Computed values

Sc2MnPt9 [P4/mmm], neutral Mn-on-Sc antisite, 24-atom cell / HSEsol / net spin moment of the cell: 15.96 μB / largest spin moment on one atom: 4.374 μB
Sr2AlNbO6 [Fm-3m], Na substituting for Nb, 1 in 4 / BEEF-vdW (remark: doubtful: the moment doesn't fit the electron count, so bands are partly filled on this k-mesh) / net spin moment of the cell: 3.335 μB / largest spin moment on one atom: 0.300 μB